Simulation summary

Q: What does DFT-PBE give for tetragonal GaAlWO6 (space group P-421m, tetragonal) (remark: without LO-TO splitting)?
A: The highest phonon wavenumber at q = 0 (without LO–TO splitting) is 845 cm-1.

Task: estimate the HSEsol result for orthorhombic WMo3Te8 (space group Imm2, orthorhombic) (at p = 6 GPa).
Answer: computed E_gap 0.84 eV

Task: estimate the DFT-PBE result for trigonal BeNiO2 (space group P3m1, trigonal).
Answer: D(E) averaged from about 0.2 eV below to about 0.2 eV above EF 0.208 states/eV per atom, mean Fermi speed 1.187 10⁵ m/s and highest spin moment of any atom 1.477 μ_B

Q: What does PET-MAD-S 1.6 (machine-learned potential) give for tetragonal Zn3STe2 (space group I4/mmm, tetragonal)?
A: The bulk modulus B is 43 GPa.